First-principles data

According to r2SCAN+D3(BJ), orthorhombic SeI (space group No. 41) has a ρ of 4.909 g/cm³, a ⟨dNN⟩ of 2.442 angstrom, a lattice constant a of 15.54 angstrom, a lattice parameter b of 6.782 angstrom, a c lattice constant of 5.286 angstrom and an average distance from the Se site to the atoms in its nearest-neighbour shell of 2.267 angstrom.
According to PBE0, InAlSb2 (space group P-4m2) (+1% uniaxial strain along [100]) has a calculated direct band gap of 1.881 eV.